Simulation summary

MgNiZrTi3O10 (#10) was studied in HSE06, where its theoretical smallest valence-to-conduction band separation at the same k-point equals 3.54 eV and its decomposition energy ΔE_d (compound minus competing phases) equals 46 meV per atom. Al3SbP2 (110) (#113) was studied in r2SCAN+rVV10, where its surface energy γ equals 0.95 J/m^2.